Simulation summary

Crystal & Space group & Functional & Remark & Relative energy vs. the C2/c polymorph [meV atom⁻¹] \\
\hline
BiO2 & I41/amd & LAK & doubtful: it includes the strain energy of another functional's geometry & 127.3 \\
orthorhombic Mg$_{2}$Al & Cmcm, no. 63 & revTPSS & - & 1.23 \\